First-principles data

With PET-OMat-S (machine-learned potential), we obtain for the (110) surface of IrRhZnGe (space group F-43m) (6.5 Å film) a surface energy per unit area of 1.07 J/m2.
Calculations on the (010) facet of TaNbO5 (space group P2_1/m) (9.6 Å thick film) with PBE yield a surface energy per unit area of 0.71 J/m2.
Calculations on the (111) facet of Mn3Ge (space group Pm-3m) (10.4 Å thick film) with PBE (remark: doubtful: it includes the strain energy of another functional's geometry) yield a surface energy per unit area of 1.76 J/m2.
Calculations on the (100) facet of ZrVNi4 (space group C2/m) (11.7 Å thick film) with PBEsol yield a surface energy per unit area of 2.38 J/m2.